- α-quartz SiO2(10-10) with 7.6 vicinal silanols per nm², band of the Si-O stretch of OH bonded to Si (mixed with the motion of the slab's own bonds; the higher in wavenumber of 2 such; 5 modes per cell), 1.3 nm² cell: r2SCAN+rVV10 mean length of the stretching bonds 1.616 Å, Cartesian force constant between the bond's two atoms (along the bond) 28.2 eV/Å², share of the named motion in the band 72 %
- clean Si(111)-2×2 with adatoms, band of the antisymmetric Si-H stretch of SiH2 bonded to C and Si (one mode per cell) at the reacting site after the step SiH3CH3(g) → SiH2CH3* + H* (at an adatom and the nearest rest atom (bare Si and bare Si)), cell area 1.5 nm²: rev-vdW-DF2 (remark: the product may have lower forms) mean length of the stretching bonds 1.502 Å